{"compound": "CaMg6La", "space_group": "P-6m2", "method": "PBEsol", "formation energy per atom [eV/atom]": -0.06}
{"compound": "AlWCN", "space_group": "P3m1, no. 156", "method": "PET-OMat-S (machine-learned potential)", "V/N [Å3/atom]": 11.9}